V3Pd5Cu [Imm2], double counting: fixed, bands: pbesol, kelvin: 600 | PBEsol+DMFT at 600 K with a fixed double counting, paramagnetic | DMFT bandgap Eg in the PM phase 0.0 eV | ratio of the DMFT effective mass to the band mass 1.47 | linear specific-heat coefficient γ (DMFT, per f.u.) 25.2 mJ/(mol K²) | largest long-lived local moment along one axis in paramagnetic DMFT 0.65 Bohr magnetons | largest DMFT instantaneous on-site magnetic moment (z component) 2.11 Bohr magnetons
HfTaFe6 [P-6m2], double counting: fixed, bands: r2scan, kelvin: 600 | r2SCAN+DMFT at 600 K with a fixed double counting, paramagnetic | DMFT bandgap Eg in the PM phase 0.0 eV | largest long-lived local moment along one axis in paramagnetic DMFT 1.22 Bohr magnetons | largest DMFT instantaneous on-site magnetic moment (z component) 2.08 Bohr magnetons
CrNiSi [Pnma], double counting: fixed, bands: r2scan, kelvin: 600 | r2SCAN+DMFT at 600 K with a fixed double counting, paramagnetic | DMFT bandgap Eg in the PM phase 0.0 eV | DMFT persistent local moment 2.11 Bohr magnetons | equal-time local moment from DMFT 2.81 Bohr magnetons
Ca2TiVN4 [R-3m], double counting: fixed, bands: pbesol, kelvin: 600 | PBEsol+DMFT at 600 K with a fixed double counting, paramagnetic | DMFT bandgap Eg in the PM phase 0.0 eV | ratio of the DMFT effective mass to the band mass 1.59 | linear specific-heat coefficient γ (DMFT, per f.u.) 17.7 mJ/(mol K²) | largest long-lived local moment along one axis in paramagnetic DMFT 0.56 Bohr magnetons | largest DMFT instantaneous on-site magnetic moment (z component) 1.71 Bohr magnetons